DFT results

DFT (r2SCAN) gives Ca2PtAu intermetallic (P2_1/m, #11) a reflectance dip wavelength of 470 nm and a reflectivity at the dip of 41 %.